First-principles data

We ran DFT (r2SCAN) on F on the C sublattice at the Si-terminated core of the Frank partial dislocation of vacancy character in SiC (carborundum) (space group P6<sub>3</sub>mc, #186) (4H polytype, Burgers vector 1/4[0001], line along ⟨11-20⟩, fault plane (0001), lowest core structure found, one defect per 12.3 Å of line) (remark: this method missed its lab check in Si) and found that its binding energy to the dislocation (positive if they attract, Fermi level at mid-gap, charge 0 at the core and +1 in the bulk) is 2.86 eV, its binding energy to the dislocation (positive if they attract, charge +1) is 2.72 eV, its binding energy to the dislocation (positive if they attract, charge 0) is 3.97 eV and its binding energy to the dislocation (positive if they attract, charge -1) is 4.83 eV.

We ran DFT (r2SCAN) on interstitial Au at the 30° Shockley partial in Si (space group Fd-3m) (Burgers vector 1/6⟨112⟩, line along ⟨110⟩, glide plane (111), core structure: glide set, with its core atoms paired along the line, one defect per 15.4 Å of line) (remark: this method missed its lab check) and found that its binding energy to the dislocation (positive if they attract, charge +1) is 1.47 eV, its binding energy to the dislocation (positive if they attract, charge 0) is 1.83 eV and its binding energy to the dislocation (positive if they attract, charge -1) is 1.92 eV.